| Crystal | Symmetry | System | Functional | Remark | Result |
|---|---|---|---|---|---|
| MnTiVO4 | P4122 | - | r²SCAN+U | - | D_calc 4.57 g/cc; energy relative to competing phases -10 meV per atom |
| monoclinic manganese trifluoride (MnF3) | C2/c, No. 15 | - | r²SCAN+U | - | calculated bandgap energy 0.78 eV |
| Ca4CoO5 | R3m | - | r²SCAN+U+rVV10 | the magnetic order is undecided | total magnetic moment per atom 0.00 Bohr magnetons per atom |
| orthorhombic IrVAs | Pnma, No. 62 | - | r²SCAN linear response, mean field | - | linear-response MFA antiferromagnetic transition temperature T_N 911 K |
| MnTiCl5 | P2/c | - | r²SCAN+U | the magnetic order is undecided | total magnetic moment per atom 0.86 Bohr magnetons per atom |
| rhombohedral Be14C5N3 | R-3m, No. 166 | - | r2SCAN | - | E_f -0.46 eV per atom |
| hexagonal MnTaSi | P-62m, No. 189 | spin-restricted | PBE | - | average volume per atom 13.7 A^3/atom |
| triclinic Cu5Cs18O6Te6 | P1, No. 1 | - | r2SCAN | - | calculated bandgap energy 1.04 eV |